Calculated properties

Crystal  Space group  System  Functional  Conduction-band effective mass [m_e]
Ge4SSe3  Pm  -1% uniaxial strain along [001]  GLLB-SC  0.25